First-principles data

Task: estimate the RPBE//r2SCAN+rVV10 result for the removal of one surface atom as CF4(g) on initially bare diamond(100), with symmetric dimers (2×1), after adsorbing 15.8 F per nm² (1.01 nm² cell) (remark: not checked against measurements; an upper bound; r2SCAN+rVV10's magnetism here may be an artefact).
Answer: removal energy at the easiest site found, with any ligands taken from the surface 5.45 eV

Task: estimate the harmonic transition-state theory on r2SCAN+rVV10//rev-vdW-DF2 result for the reaction AlF* + H* → Al* + HF* on Ir(111) (remark: the same calculation in rev-vdW-DF2 missed its lab check on barriers; a lower minimum lies just before the saddle; no saddle was found on the path).
Answer: log10 of the forward rate constant in site⁻¹ s⁻¹ at 200 °C and unit coverages -14.4, log10 of the forward rate constant in site⁻¹ s⁻¹ at 300 °C and unit coverages -9.2 and log10 of the forward rate constant in site⁻¹ s⁻¹ at 400 °C and unit coverages -5.6

Q: What does CCSD(T)//ωB97X-D3(BJ) give for the dissociative attachment process e + SiCl2(C2H4) → Cl + SiCl(C2H4)⁻ in the gas phase (remark: not checked against measurements)?
A: The thermodynamic threshold energy at 0 K is 2.25 eV.

Task: estimate the RPBE//rev-vdW-DF2 result for the reaction TiCl4* → TiCl3* + Cl* on Si-terminated C54-TiSi2(111) precovered with 5.9 Cl per nm² (1.36 nm² cell) (remark: the surface itself rearranges; the layer rearranges into a higher form than its reference, and a lower one may exist; the reactant is unbound in this method, so this means little).
Answer: activation energy from the adsorbed reactant 0.47 eV

Q: What does ωB97M-V/SMD//B3LYP-D4 give for the second transition state in the aqueous cleavage of the Hf-O bond of Hf(OH)3-OZr(OH)3 (a cluster model of doped or mixed HfO2) by F⁻ (3 further explicit waters, etchant at 1 mol/L, a path on which the metal first binds the new group; at this point: 2 H transfers)?
A: The Wiberg bond index of the Hf–O bond to the leaving group is 0.62, the IAO partial charge of the central Hf is 1.76 e and the intrinsic atomic orbital (IAO) charge of the departing oxygen is -0.86 e.

Task: estimate the r2SCAN+rVV10 result for wz-GaN with a cation-site Y concentration of 8.33% ((0001) thin film under -2% biaxial strain, one quasirandom Ga44Y4N48 supercell) (remark: not checked against measurements).
Answer: a 3.167 angstrom and c-axis length 5.280 angstrom

Q: What does harmonic transition-state theory on optB88-vdW//rev-vdW-DF2 give for the reaction CH2CHC* → CHCHC* + H* on Co/Si-terminated CoSi(100) (remark: the same calculation in rev-vdW-DF2 missed its lab check on barriers; the saddle is mainly another motion than the bond's breaking)?
A: The log₁₀ of the forward rate constant k_f (s⁻¹) at 200 °C is 4.9, the log₁₀ of the forward rate constant k_f (s⁻¹) at 300 °C is 6.4, the log₁₀ of the forward rate constant k_f (s⁻¹) at 400 °C is 7.4 and the common logarithm of the rate constant of the back reaction in s⁻¹ per site, at 300 °C and unit coverages is 8.6.

Task: estimate the ωB97M-V/SMD//B3LYP-D4 result for the second intermediate in the aqueous cleavage of the Si-O bond of SiF3-OSi(OSiH3)3 (a cluster model of SiO2) by OH⁻ (3 further explicit waters, etchant at 1 mol/L, associative path; at this point: adduct).
Answer: Wiberg bond index of the Si–O bond to the leaving group 0.56, IAO partial charge of the central Si 1.94 e and intrinsic atomic orbital (IAO) charge of the departing oxygen -1.03 e

Task: estimate the DFT (LDA) result for In-substituted Al0.67Sc0.33N in the zinc blende structure, with an In cation site fraction of 12.5% (fully relaxed, single Al26Sc16In6N48 SQS) (remark: not checked against measurements).
Answer: energy difference from the wurtzite phase, E − E_wurtzite 90.2 meV per formula unit

Task: estimate the rev-vdW-DF2 on r2SCAN+rVV10 geometries result for the reaction Si-N + H2 → Si-H + H-N of one molecule with one Si-N bond in Si-rich hydrogenated amorphous silicon nitride (a-SiN:H, 13 at.% H, Si52N56H16 supercell) (local geometry of one bond selected for a low transition state: length 1.85 Å, Si–N–Si angles involving it 110° and 131°, 4 N nearest neighbours at the attacked Si, 3 Si at the leaving N) (remark: barely checked against measurements; the glass is a bond-switching model; probably about 0.2 eV too low, to judge by coupled cluster on molecules).
Answer: energy of the transition state with respect to the separated reactants (free molecule and glass) 1.32 eV and barrier to reaction from the molecule's energetically most favourable state beside the bond 1.44 eV

Q: What does RPBE give for bulk diffusion of Ni in fcc Al (remark: the same calculation in r2SCAN missed its lab check)?
A: The activation energy of diffusion, E_a, with any defect formation energy included is 1.44 eV.

Q: What does B3LYP-D4/C-PCM give for the first intermediate in the aqueous cleavage of the Si-O bond of Si(OH)3-OZr(OH)3 (a cluster model of a silicate of Zr) by OH⁻ (3 further explicit waters, etchant at 1 mol/L, associative path; at this point: adduct)?
A: The length of the Si–O bond to the leaving group is 1.714 angstrom.

Q: What does HSE06 on r2SCAN geometries give for a Ga atom (bonded to 5 O; to 4 O without the defect; 2.38 Å from the defect) at interstitial H (charge -1; as a hydroxyl; nearest metals Ga at 2.4 Å, In at 2.6 Å, In at 2.7 Å, In at 3.2 Å and In at 3.2 Å) in a-In–Ga–Zn–O with cation ratio In:Ga:Zn = 2:2:1 (remark: such values missed their lab check; a learned potential made the glass; metals trap two of the electrons, and in HSE06 such forms are almost never as stable as charge +1; includes a lasting rearrangement of the glass; the sign means little, as η is near 1)?
A: The ⁷¹Ga quadrupolar coupling constant C_Q is -11.8 MHz.

Q: What does r2SCAN with semicore states give for an In atom (bonded to 5 O at 2.06 to 2.24 Å) in a-InGaZnO4 (cooling rate 270 K/ps) (defect-free quenched configuration #8) (remark: such values missed their lab check, which had only other elements; a learned potential made the glass; the sign means little, as η is near 1)?
A: The ¹¹⁵In nuclear quadrupole coupling constant (C_Q) is 98 MHz.

Task: estimate the DFT-HSE06 result for a Cr interstitial in zinc-blende CdS (remark: a lower state may be missing; this method missed its lab check on levels).
Answer: E_ZPL (hole capture, initial charge +1) 1.12 eV, d_FC (hole capture, initial charge state +1) 0.54 eV, mean energy of the phonons coupled to hole capture by a centre of charge +1 30 meV, lower bound on the HR factor for hole capture at charge +1 17.9, classical barrier for nonradiative hole capture in charge state +1 0.16 eV and vertical emission energy for radiative hole capture by the +1 state 0.58 eV

Task: estimate the DFT-HSE06 result for F_i in a-In-Zn-O (In:Zn = 1:5) (site occupied as fluoride at defect charge -1, Zn cations 1.99, 2.01 and 2.17 Å from F, electron chemical potential at the CBM, ½F2 reference state) (remark: a learned potential made the glass; not checked against measurements; one site in one model; includes a lasting rearrangement of the glass).
Answer: E_f (q = -1) -3.44 eV

Q: What does r2SCAN+rVV10//rev-vdW-DF2 give for the carbon-depositing step CH3C* → CH3* + C* on the (0001) face of ruthenium (remark: not checked against measurements)?
A: The reaction energy for separately adsorbed reactants and products is 0.13 eV.

Q: What does PBEsol on r2SCAN geometries give for an extra Bi atom in organosilicate glass (SiCOH), CH2 bridge fraction 25% (q = -1, E_F = E_g/2 above the VBM, average of the lowest-energy sites of all cells) (remark: not checked against measurements; the glass is a bond-switching model)?
A: The formation energy with μ_Bi = E(bulk Bi) is 3.73 eV and the formation energy with μ_Bi set to the energy of an isolated Bi atom is 0.82 eV.

Q: What does r2SCAN+rVV10 give for a surface O atom (bonded to H and Si, and to Hf of the adsorbate; donating an H bond to O; level with the adsorbate-free surface's top heavy atom; one of 3 alike) beside intact adsorbed Hf(OMe)4 on 4H-SiC(0001), with one OH on each top Si atom (coverage 1.02 per nm²) (remark: an idealized termination)?
A: The oxygen–hydrogen bond length is 0.97 angstrom, the oxygen–silicon bond length is 1.67 angstrom, the O–Hf bond length to the adsorbate is 2.41 angstrom and the H···O distance of the donated hydrogen bond is 2.16 angstrom.

Q: What does RPBE give for Cu self-diffusion along the coincidence interface of Cu(111) with O-terminated α-quartz SiO2(0001) (4:1 supercell match, relative rotation 0°, with the strain (2.8% and 2.8%) applied to SiO2) (remark: the same calculation in r2SCAN missed its lab check; an idealized interface)?
A: The E_vf of Cu is 0.38 eV and the Cu self-interstitial atom formation energy is 0.74 eV.

Task: estimate the r2SCAN+rVV10 result for the reaction Zn(NMe3)2* + 2 F* → Zn vacancy + ZnF2(NMe3)2(g) at a top Zn atom (originally bonded to 4 F and 1 O) on fluorine-passivated wurtzite ZnO(10-10) with 11.9 fluorine atoms per nm² (A = 1.34 nm² per surface cell) (remark: not checked against measurements; a state may be metastable; the surface is metastable, as it has a lower form).
Answer: etch product desorption energy 3.19 eV

Q: What does transition-state theory on rev-vdW-DF2//r2SCAN+rVV10 give for the reaction Ru(chd)(CO)3 → C9H7O3Ru* + H* (by C-H scission; Ru(chd)(CO)3 = tricarbonyl(1,3-cyclohexadiene)ruthenium) on Cu2O(100) with bridging OH at an areal density of 5.6/nm², standing in for copper's native oxide (1.43 nm² periodic slab, gas held at 10 Pa) (remark: this method missed its lab check on sticking probabilities; a by-product's leaving isn't counted; a lower path may exist; the product can fall back, so it assumes a further step that takes 1 s; with estimated vibrations)?
A: The log10 of the net rate per site in s⁻¹ at 150 °C, ignoring competing reactions is -17.4, the log10 of the net rate per site in s⁻¹ at 250 °C, ignoring competing reactions is -14.5, the log10 of the net rate per site in s⁻¹ at 350 °C, ignoring competing reactions is -13.8 and the log10 of the net rate per site in s⁻¹ at 450 °C, ignoring competing reactions is -13.9.

Task: estimate the rev-vdW-DF2//r2SCAN+rVV10 result for the reaction O-H* + CoCp2 → O-Co(C5H5)* + CpH (first ligand exchange) on OH-terminated α-Al2O3(0001) with a bridging-OH coverage of 15.3 per nm² (lateral cell area of 1.37 nm²) (remark: not checked against measurements).
Answer: adsorption energy before reaction (negative if bound) -0.66 eV and product-complex energy relative to the separated reactants (products adsorbed, not yet desorbed) 1.41 eV

Task: estimate the ωB97M-V//r2SCAN+rVV10 result for (benzene)(1,3-cyclohexadiene)ruthenium adsorbed on a full inhibitor layer of bis(dimethylamino)dimethylsilane (bound by SiMe2(NMe2)2 + H* → SiC4H12N* + C2H7N; 2.1 per nm²) on amorphous SiO2 surface with an OH density of 4.1 nm⁻² (slab cell with a surface area of 1.45 nm²) (remark: not checked against measurements; one patch of a glass that a learned potential made; the slab has a lower form).
Answer: non-dissociative adsorption energy (negative if bound) -0.94 eV